## trigonal Nb2CN (10-10) (P-3m1), 5.2 Å film
PBE results
work function: 3.46 eV

## tetragonal Li8PNH2 (I-4)
LDA results
remark: doubtful: it includes the strain energy of another functional's geometry
heat of formation: -0.55 eV atom⁻¹

## cubic Laves phase HfZn2, Ti_{Hf}, 1 in 8
vdW-DF-cx results
remark: doubtful: it includes the strain energy of another functional's geometry
ΔE_sub: 0.07 eV

## Cd2SSe (P3m1)
HSE06 results
computed electronic band gap: 1.66 eV

## orthorhombic HfTiO4 (010) (P21212), 10.1 Å film
rVV10 results
computed direct gap E_g,dir: 2.781 eV

## rhombohedral LaYAl2O6 (R32), Y_{La}^×, 40-atom cell, from the pure elements
PBEsol results
formation energy: 0.02 eV

## monoclinic Li4SiGeO6 (Cm)
PBEsol results
electron band mass: 0.57 m_0

## tetragonal TaRhCo2 (P4/mmm), Vac_{Rh}^×, 32-atom cell
PBEsol results
mean radial shift ⟨Δr⟩ of the defect's first neighbours (negative if inward): -0.042 Å
displacement d_max of the most displaced host atom: 0.093 Å

## trigonal Si3C2Sn (11-20) (P3m1), 5.3 Å film
PBE results
average nearest-neighbor distance: 1.950 Å
film thickness (nucleus to nucleus): 4.594 Å
minimum nearest-neighbour distance: 1.326 Å

## NaCuCl2 (P3m1)
PET-OMat-S (machine-learned potential) results
V/N: 24.1 Å³ per atom

## monoclinic NiPt (100) (C2/m), 13.1 Å film
CHGNet 0.3.0 (machine-learned potential) results
surface energy per unit area: 1.24 J m-2

## α-AgGaO2 (10-10), 5.2 Å film
LDA results
remark: doubtful: it includes the strain energy of another functional's geometry
surface energy per unit area: 1.57 J m-2

## rhombohedral Li2TaNbO6 (R3)
SevenNet-0 (machine-learned potential) results
V/N: 11.0 Å³ per atom

## monoclinic Cd2P3I (001) (C2/c), 11.1 Å film
PET-OMAD-S+D3(BJ) (machine-learned potential) results
surface energy per unit area: 1.00 J m-2

## orthorhombic CoNiGeSi (010) (Pmn21), 10.6 Å film
PBE results
average nearest-neighbor distance: 2.322 Å
film thickness (nucleus to nucleus): 9.897 Å
minimum nearest-neighbour distance: 2.272 Å

## Na2TaNbO6 (P4/m)
optB86b-vdW results
remark: doubtful: it includes the strain energy of another functional's geometry
mixing enthalpy with respect to P4/mbm NaNbO3 and P4/mbm NaTaO3: 0.300 meV atom⁻¹

## monoclinic HfTiSi2 (010) (P21/m), 3.7 Å film
PBE results
remark: doubtful: it includes the strain energy of another functional's geometry
surface energy per unit area: 1.97 J m-2

## monoclinic SnPtS2Se2 (Pm), isolated sheet, 2 layers
GLLB-SC results
remark: doubtful
electron band mass: 0.96 m_0

## cubic FeMn (Pm-3m), Ni_{Mn}, 12.5% Ni
PBEsol results
lattice parameter a: 2.778 Å
average distance from the impurity site to the 8 nearest atoms: 2.419 Å
relative change in volume per atom: 0.535 %

## tetragonal FeCo4 (110) (I4/mmm), 5.2 Å film
PBEsol results
work function: 4.76 eV

## Ga2ScAlO6 (R3)
MS2 results
remark: doubtful: it includes the strain energy of another functional's geometry
mixing enthalpy with respect to R32 GaAlO3 and R32 GaScO3: 2.685 meV atom⁻¹

## monoclinic Nb5S8 (C2/m), isolated sheet, 2 layers
PBE+D3(BJ) results
work function: 5.97 eV

## ferroselite (FeSe2), (010)-oriented surface, 14.5 Å film
HSE06 results
remark: doubtful
IP: 5.51 eV

## monoclinic Ti3Nb2CN4 (Cm), Vac_{Nb}^× (next to 2 C and 4 N), 30-atom cell, from the pure elements
r2SCAN results
formation energy: 2.11 eV

## wurtzite SnC (11-20) (P63mc), 7.1 Å film, hydrogen-capped
PBEsol results
computed electronic band gap: 2.66 eV

## MnP-type NiSi (Pnma)
revPBE results
remark: doubtful: it includes the strain energy of another functional's geometry
heat of formation: -0.44 eV atom⁻¹
lab value: formation enthalpy -85.9 kJ/mol

## monoclinic Zn4Se3S (Cm)
Stillinger-Weber (force field) results
mixing enthalpy with respect to P63mc ZnSe and P63mc ZnS: 6.880 meV atom⁻¹

## tetragonal FeCo3 (P4/mmm)
r2SCAN results
density of states N(E) averaged over approximately E_F ± 0.4 eV: 0.738 states/eV per atom
spin polarization ratio near the Fermi energy: -65.63 %
maximum spin magnetic moment on a single atom: 2.807 Bohr magnetons

## hexagonal InCu2Sb (P-6m2)
PBE results
Debye temperature from elastic constants: 246.4 K

## CuPt-ordered InAlP2 (11-20), 12.1 Å film
PBE results
CBM depth below vacuum: 4.11 eV

## InGaSe2 (P63mc), under -1.5% of biaxial strain in the (0001) plane
r2SCAN+rVV10 results
computed widest gap in the density of states around E_F: 1.210 eV
computed gap between the highest occupied and lowest unoccupied levels: 1.210 eV

## TaB, (110) slab, about 11 Å thick, with Zr for the outermost Ta
PBEsol results
computed electronic band gap: 0.00 eV